* As vacancy decorated with 2 H atoms in the interfacial region of Al$_2$O$_3$ on cation-terminated In$_{0.5}$Ga$_{0.5}$As(001), 2.0 Å into the In0.5Ga0.5As from interface 1, the upper cation-terminated (001) face of In0.5Ga0.5As against Al2O3: HSE06 hybrid DFT (remark: one site in one model) total spin magnetisation in charge state +1 0.00 Bohr magnetons
* interstitial O near the interface of amorphous Al2O3 on β-Ga2O3(-201), 3.1 Å into the amorphous Al2O3 from interface 1, bonded to 2 Al + 1 O at charge +2, bonded to 3 Al at charge -2: HSE06 hybrid DFT (remark: one site in one model; its depth differs with its charge) total spin magnetisation in charge state +1 1 Bohr magnetons, shortest interatomic distance from the O atom to a bonded neighbor, O, charge state +1 1.286 Å, IAO charge on the oxygen atom (q = +1) -0.14 e, largest atomic Hirshfeld spin population, on O, charge state +1 0.51 Bohr magnetons
* Al vacancy near the interface of SiO$_2$ on the polar faces of Al$_{0.25}$Ga$_{0.75}$N, 3.9 Å into the Al0.25Ga0.75N from interface 2, the N face, (000-1), of Al0.25Ga0.75N against SiO2, at a site bonded to 4 N: HSE06 hybrid DFT (remark: one site in one model) total spin magnetisation in charge state -1 2 Bohr magnetons, d(N–N), shortest across the vacancy in the -1 charge state 3.55 Å, largest atomic Hirshfeld spin population, on N, charge state -1 0.76 Bohr magnetons
* an O vacancy with added 2 H near the interface of amorphous HfO2 on amorphous SiO2 (model 2), 1.0 Å into the amorphous HfO2 from interface 1: HSE06 hybrid DFT (remark: one site in one model; the passivant doesn't stay bonded at the defect) total spin magnetisation in charge state +3 1 Bohr magnetons, largest atomic Hirshfeld spin population, on Hf, charge state +3 0.65 Bohr magnetons
* B_Si + H near the Si$_4$O$_5$N$_2$/Si(001) interface, 3.5 Å into the Si from interface 1: HSE06 hybrid DFT (remark: one site in one model) total spin magnetisation in charge state 0 0.00 Bohr magnetons
* oxygen vacancy (V_O) close to the interface between amorphous La$_2$O$_3$ and amorphous SiO$_2$, 6.1 Å into the amorphous La2O3 from interface 1, at a site bonded to 4 La: HSE06 hybrid DFT (remark: one site in one model) total spin magnetisation in charge state +1 1 Bohr magnetons, d(La–La), shortest across the vacancy in the +1 charge state 4.17 Å, largest atomic Hirshfeld spin population, on La, charge state +1 0.26 Bohr magnetons
* interstitial O near the interface of HfO2/SiO2 on Si(110), 4.0 Å into the amorphous HfO2 from interface 3, the second interface of SiO2 with HfO2, bonded to 2 Hf + 1 O at charge 0, bonded to 3 Hf at charge -2: HSE06 hybrid DFT (remark: one site in one model) total spin magnetisation in charge state 0 0.00 Bohr magnetons, shortest interatomic distance from the O atom to a bonded neighbor, O, charge state 0 1.457 Å, IAO charge on the oxygen atom (q = 0) -0.46 e
* C on Si's site with added F near the interface of nitrided SiO2 on the polar faces of 4H-SiC, 5.8 Å into the 4H-SiC from interface 1, the Si face, (0001), of 4H-SiC against nitrided SiO2: HSE06 hybrid DFT (remark: one site in one model) total spin magnetisation in charge state 0 1 Bohr magnetons, largest atomic Hirshfeld spin population, on C, charge state 0 0.45 Bohr magnetons
* near-interfacial silicon vacancy in a SiO$_2$/Si$_{0.75}$Ge$_{0.25}$ heterostructure ((110) orientation, Si$_{0.75}$Ge$_{0.25}$ strained in plane to match silicon), 2.9 Å into the Si0.75Ge0.25 from interface 1, at a site bonded to 2 Ge + 2 Si: HSE06 hybrid DFT (remark: one site in one model; its rebonding leaves an atom further out short of a bond) total spin magnetisation in charge state +1 1 Bohr magnetons, d(Ge–Ge), shortest across the vacancy in the +1 charge state 3.83 Å, largest atomic Hirshfeld spin population, on Ge, charge state +1 0.45 Bohr magnetons
* N substituting for the Ge atom at a dangling-bond site (three Ge back bonds) near the GeO$_2$/Ge(001) interface, 1.4 Å into the Ge from interface 2: HSE06 hybrid DFT (remark: one site in one model) total spin magnetisation in charge state 0 0.00 Bohr magnetons, distance from the N atom to its nearest bonded neighbor, Ge, in the 0 charge state 1.954 Å, IAO charge on the nitrogen atom (q = 0) -0.81 e
* Si vacancy with added 2 H near the interface of pseudomorphic Si0.75Ge0.25 on Si(001), 3.4 Å into the Si from interface 1: HSE06 hybrid DFT (remark: one site in one model) total spin magnetisation in charge state -1 1 Bohr magnetons, largest atomic Hirshfeld spin population, on Si, charge state -1 0.23 Bohr magnetons
* free-standing 2H-MoTe$_2$ monolayer with an adsorbed Li atom: HSE06 hybrid DFT (remark: may be a broken-symmetry spin state; such sites, shapes and spins missed their lab check) total spin moment, charge state -1 0.0 Bohr magnetons
* interstitial oxygen near the interface between Si$_2$N$_2$O and Si(001), 1.8 Å into the Si from interface 2, bonded to 2 Si at charge 0, bonded to 2 Si at charge -2: HSE06 hybrid DFT (remark: one site in one model) total spin magnetisation in charge state -2 0.00 Bohr magnetons, distance from the O atom to its nearest bonded neighbor, Si, in the -2 charge state 1.723 Å, IAO charge on the oxygen atom (q = -2) -0.96 e
* oxygen vacancy (V_O) in the vicinity of the Al$_2$O$_3$/Ge(001) interface, 6.0 Å into the amorphous Al2O3 from interface 1, the upper (001) face of Ge against Al2O3, at a site bonded to 3 Al: HSE06 hybrid DFT (remark: one site in one model) total spin magnetisation in charge state +2 0.00 Bohr magnetons, d(Al–Al), shortest across the vacancy in the +2 charge state 4.06 Å
* Ta on Hf's site beside a vacancy of S in free-standing monolayer 1T-HfS2: HSE06 hybrid DFT (remark: such sites, shapes and spins missed their lab check) total spin moment, charge state +2 1 Bohr magnetons, separation between the Ta atom and its closest neighbour, S, for q = +2 2.31 Å, Bader charge of the Ta atom in charge state +2 2.03 e, total spin moment, charge state +1 2 Bohr magnetons, separation between the Ta atom and its closest neighbour, S, for q = +1 2.31 Å, Bader charge of the Ta atom in charge state +1 1.86 e
* interstitial H atom in the vicinity of the a-Al$_2$O$_3$/a-SiO$_2$ interface, 1.5 Å into the amorphous Al2O3 from interface 1, bonded to 1 O at charge +1, bonded to 2 Al at charge -1: HSE06 hybrid DFT (remark: one site in one model; its depth differs with its charge) total spin magnetisation in charge state -1 0.00 Bohr magnetons, distance from the H atom to its nearest bonded neighbor, Al, in the -1 charge state 1.684 Å, IAO charge on the hydrogen atom (q = -1) -0.28 e
* germanium monovacancy near the interface of HfO$_2$ with the (001) face of germanium, 1.8 Å into the Ge from interface 1, the upper (001) face of Ge against HfO2, at a site bonded to 4 Ge: HSE06 hybrid DFT (remark: one site in one model; the defect moves or rebonds away from this site) total spin magnetisation in charge state +2 0.00 Bohr magnetons, d(Ge–Ge), shortest across the vacancy in the +2 charge state 3.38 Å
* interstitial H atom in the vicinity of the a-ZrO$_2$/a-Al$_2$O$_3$ interface, 0.3 Å into the amorphous Al2O3 from interface 2, bonded to 1 O at charge +1, bonded to 2 Zr at charge -1: HSE06 hybrid DFT (remark: one site in one model) total spin magnetisation in charge state +1 0.00 Bohr magnetons, distance from the H atom to its nearest bonded neighbor, O, in the +1 charge state 0.964 Å, IAO charge on the hydrogen atom (q = +1) 0.38 e
* one Cl atom on free-standing graphene with a divacancy whose 4 rim atoms are replaced by N and O in turn, at the transition state for passing through: HSE06-D3(BJ) on r2SCAN+rVV10 geometries (remark: bonds of the sheet break open) total spin magnetic moment 1 Bohr magnetons
* 2% biaxially tensile-strained free-standing ML 2H-WS$_2$ containing one Ti_W defect: HSE06 hybrid DFT (remark: may be a broken-symmetry spin state; such sites, shapes and spins missed their lab check) total spin moment, charge state 0 0.0 Bohr magnetons
* O vacancy with added N near the interface of HfO2/SiO2 on Si0.75Ge0.25(001) strained to Si, 0.1 Å into the amorphous SiO2 from interface 1, the upper (001) face of Si0.75Ge0.25 against SiO2: HSE06 hybrid DFT (remark: one site in one model) total spin magnetisation in charge state -1 0.00 Bohr magnetons, distance from the N atom to its nearest bonded neighbor, Si, in the -1 charge state 1.620 Å, IAO charge on the nitrogen atom (q = -1) -1.16 e
* V_O–N pair near the amorphous HfO$_2$/1L MoS$_2$ heterointerface, 1.1 Å into the amorphous HfO2 from interface 1: HSE06+D3(BJ) (remark: one site in one model) total spin magnetisation in charge state +2 1 Bohr magnetons, distance from the N atom to its nearest bonded neighbor, S, in the +2 charge state 1.552 Å, IAO charge on the nitrogen atom (q = +2) -0.73 e, largest atomic Hirshfeld spin population, on N, charge state +2 0.57 Bohr magnetons
* an O vacancy near the interface of orthorhombic Hf0.5Zr0.5O2(100) on amorphous Al2O3, 2.1 Å into the orthorhombic Hf0.5Zr0.5O2 from interface 2, at a site bonded to 1 Hf + 2 Zr: HSE06 hybrid DFT (remark: one site in one model) total spin magnetisation in charge state +2 0.00 Bohr magnetons, shortest Hf-Zr distance across the vacancy in charge state +2 3.81 Å
* substitutional Hf on the Si site near the interface of orthorhombic Hf$_{0.5}$Zr$_{0.5}$O$_2$(100) on amorphous SiO$_2$, 2.1 Å into the amorphous SiO2 from interface 2, at a site bonded to 4 O: HSE06 hybrid DFT (remark: one site in one model; its depth differs with its charge) total spin magnetisation in charge state +4 2 Bohr magnetons, distance from the Hf atom to its nearest bonded neighbor, O, in the +4 charge state 1.912 Å, IAO charge on the hafnium atom (q = +4) 1.69 e, largest atomic Hirshfeld spin population, on O, charge state +4 1.00 Bohr magnetons
* As vacancy–N complex in the interface region of Al$_2$O$_3$ on the As-terminated (001) surface of GaAs, 0.7 Å into the GaAs from interface 1, the upper As-terminated (001) face of GaAs against Al2O3: HSE06 hybrid DFT (remark: one site in one model) total spin magnetisation in charge state 0 0.00 Bohr magnetons, distance from the N atom to its nearest bonded neighbor, Al, in the 0 charge state 1.833 Å, IAO charge on the nitrogen atom (q = 0) -1.03 e
* adatom of Al on free-standing puckered monolayer GeS: HSE06 hybrid DFT (remark: the same atoms are lower as another defect; such sites, shapes and spins missed their lab check) total spin moment, charge state -1 0.0 Bohr magnetons, separation between the Al atom and its closest neighbour, S, for q = -1 2.42 Å, Al height above the top atomic layer in charge state -1 1.44 Å, Bader charge of the Al atom in charge state -1 0.97 e
* oxygen vacancy (V_O) close to the interface between amorphous La$_2$O$_3$ and amorphous HfO$_2$, 3.5 Å into the amorphous La2O3 from interface 1, at a site bonded to 4 La: HSE06 hybrid DFT (remark: one site in one model) total spin magnetisation in charge state -1 1 Bohr magnetons, d(La–La), shortest across the vacancy in the -1 charge state 3.73 Å, largest atomic Hirshfeld spin population, on La, charge state -1 0.26 Bohr magnetons
* nitrogen substituting for oxygen together with added hydrogen near the amorphous Al$_2$O$_3$/amorphous InGa$_3$Zn$_2$O$_8$ interface, 6.3 Å into the amorphous InGa3Zn2O8 from interface 1: HSE06 hybrid DFT (remark: one site in one model; the passivant doesn't stay bonded at the defect) total spin magnetisation in charge state +4 0.00 Bohr magnetons
* interstitial H close to the interface of HfO$_2$ on the In-terminated (001) surface of InP, 1.3 Å into the InP from interface 2, the lower cation-terminated (001) face of InP against HfO2, bonded to 1 O at charge +1, bonded to 1 Hf + 1 In at charge -1: HSE06 hybrid DFT (remark: one site in one model; its depth differs with its charge) total spin magnetisation in charge state +1 0.00 Bohr magnetons, distance from the H atom to its nearest bonded neighbor, O, in the +1 charge state 0.970 Å, IAO charge on the hydrogen atom (q = +1) 0.38 e
* V_O with 2 N substituting for 2 adjacent O, near the amorphous SiO$_2$/amorphous InGaZnO$_4$ interface, 0.7 Å into the amorphous InGaZnO4 from interface 2: HSE06 hybrid DFT (remark: one site in one model; its depth differs with its charge) total spin magnetisation in charge state +3 3 Bohr magnetons, largest atomic Hirshfeld spin population, on N, charge state +3 1.52 Bohr magnetons
* complex of one oxygen vacancy and 2 hydrogen atoms near the interface of SiO$_2$ on the polar surfaces of GaN, 1.4 Å into the amorphous SiO2 from interface 2, the N face, (000-1), of GaN against SiO2: HSE06 hybrid DFT (remark: one site in one model; the passivant doesn't stay bonded at the defect; the defect moves or rebonds away from this site) total spin magnetisation in charge state +3 1 Bohr magnetons, largest atomic Hirshfeld spin population, on Ga, charge state +3 0.57 Bohr magnetons
* Te on S's site in free-standing monolayer WSSe (Janus 2H): HSE06 hybrid DFT (remark: such sites, shapes and spins missed their lab check) total spin moment, charge state 0 0.0 Bohr magnetons, separation between the Te atom and its closest neighbour, W, for q = 0 2.71 Å, Bader charge of the Te atom in charge state 0 -0.20 e